First-principles data

According to HSEsol, W2MoSi3Ge3 in C2 has a calculated bandgap energy of 0.3 eV.
At the HSE03 level, the (11-20) surface of AlAsIn2Sb2 in P3m1 (d_slab = 9.0 Å) shows a calculated minimum direct energy gap of 1.285 eV.
According to PBE0@PBE, the (010) surface of Pb3SSe2 in Immm (6.0 Å film) has a conduction band minimum below the vacuum level of 2.5 eV.
According to GGA-PBE, Sn3SiS8 in C2 has a theoretical density of 3.097 g/cc, an avg. NN distance rNN of 2.311 angstrom, an a-axis lattice constant of 8.474 angstrom, a unit-cell edge length b of 9.494 angstrom, a c-axis length of 8.541 angstrom and a conventional unit cell angle β of 90.09 °.
According to GGA-PBE, the (100) surface of MnP-type nickel germanide (d_slab = 8.1 Å) has a surface energy σ of 1.7 J/m^2.
According to PET-OMat-S+D3(BJ) (machine-learned potential), the (10-10) surface of Cd2MgSe3 in P63mc (d_slab = 3.8 Å) has a surface energy σ of 0.4 J/m^2.
According to GGA-PBE, a slab model of the (0001) surface of rhodium(III) sulfide (thickness ≈ 8 Å) has a conduction band minimum below the vacuum level of 4.9 eV.
According to r²SCAN, the (0001) surface of SiSn in P-6m2 (20.9 Å film with H-terminated surfaces) has a calculated bandgap energy of 0.5 eV.